Computed values

Sr2PbSnO6 (space group Fm-3m) was studied in r²SCAN, where its lattice constant a equals 8.300 Å, its density equals 6.937 g/cm³ and its mean distance to the nearest neighbour equals 2.220 Å.
trigonal CaSc$_2$Si$_2$O$_8$ (space group P$\bar{3}$c1, no. 165) ((0001) plane strained biaxially by -1.6%) was studied in GGA-PBE, where its lattice constant a equals 5.284 Å, its lattice constant c equals 15.73 Å, its density equals 2.742 g/cm³, its mean distance to the nearest neighbour equals 1.745 Å, its shortest distance from Ca to its first shell of neighbours equals 2.416 Å and its longest distance from Ca to its first shell of neighbours equals 2.416 Å.
orthorhombic CoNiSi$_2$ (space group Pmn2$_1$, no. 31) ((100) plane strained biaxially by -0.5%) was studied in GGA-PBE, where its lattice constant a equals 3.188 Å, its lattice constant b equals 5.195 Å, its lattice constant c equals 5.771 Å, its density equals 6.039 g/cm³, its mean distance to the nearest neighbour equals 2.276 Å and its shortest distance from Co to its first shell of neighbours equals 2.290 Å.
tetragonal ordered Hf$_{0.5}$Zr$_{0.5}$O$_2$ (space group I4$_1$/a, no. 88) was studied in r²SCAN, where its lattice constant a equals 5.066 Å, its lattice constant c equals 10.40 Å, its density equals 8.302 g/cm³, its mean distance to the nearest neighbour equals 2.052 Å, its shortest distance from O to its first shell of neighbours equals 2.046 Å and its longest distance from O to its first shell of neighbours equals 2.082 Å.
Within GGA-PBE, rhombohedral ordered Sn$_{0.5}$Ge$_{0.25}$Si$_{0.25}$O$_2$ (space group R3m, no. 160) is found to have a lattice constant a of 5.872 Å, a lattice constant c of 28.87 Å, a density of 2.694 g/cm³ and a mean distance to the nearest neighbour of 1.718 Å.
Within GGA-PBE, Ho2Ni7CdP3 (space group I-4m2) is found to have a lattice constant a of 3.879 Å and a lattice constant c of 24.62 Å.
Within r²SCAN, hexagonal SrMg$_3$ (space group P6$_3$/mmc, no. 194) ((0001) plane strained biaxially by +1.5%) is found to have a lattice constant a of 7.359 Å, a lattice constant c of 5.247 Å, a density of 2.167 g/cm³, a mean distance to the nearest neighbour of 3.286 Å, a shortest distance from Mg to its first shell of neighbours of 3.195 Å and a longest distance from Mg to its first shell of neighbours of 4.163 Å.
Within GGA-PBE, trigonal TiSiC$_2$ (space group P3m1, no. 156) (at a pressure of 3 GPa) is found to have a lattice constant a of 3.183 Å, a lattice constant c of 10.60 Å, a density of 3.569 g/cm³, a mean distance to the nearest neighbour of 1.937 Å, a shortest distance from C to its first shell of neighbours of 1.889 Å and a longest distance from C to its first shell of neighbours of 2.081 Å.